Calculated properties

Rb4V6O24Te3 in R-3c, #167 was studied in r2SCAN meta-GGA, where its m* of holes parallel to the (001) plane equals 17 m_e and its effective mass of holes in the c direction equals 20 m_e.